Simulation summary

LAK with a full core hole on r2SCAN geometries run on low-density a-InGaZnO₄ (ρ = 4.75 g/cm³), O atom (neighbours Zn at 1.96 Å (which has 4 O), In at 2.11 Å (5 O), In at 2.13 Å (5 O), Zn at 2.32 Å (4 O)), no defects, quench #3, broadening = 1 eV, energy calibrated to expt. ZnO peak (remark: such values missed their lab check; a learned potential made the glass) finished: leading-edge position of the O K-edge XAS at σ_abs = 0.25 Mb = 531.56 eV, O K-edge XAS intensity-weighted average energy (IWAE, 528–548 eV) = 538.17 eV, oxygen K-edge absorption peak energy (1st of 3 peaks) = 535.3 eV, energy of the 2nd of 3 maxima in the oxygen K-edge X-ray absorption spectrum = 539.6 eV, hν at O K-edge XAS peak 3 of 3 = 545.1 eV